Computed values

With DFT-r2SCAN, we obtain for a Zn atom (bonded to 5 O at 1.95 to 2.33 Å) in amorphous Ga-Zn oxide (Ga:Zn = 5:1) (defect-free, quenched sample 4) (remark: such values missed their lab check; a learned potential made the glass; the sign means little, as η is near 1) a quadrupole coupling C_Q of ⁶⁷Zn of -13.0 MHz and a field-gradient asymmetry η of 0.96.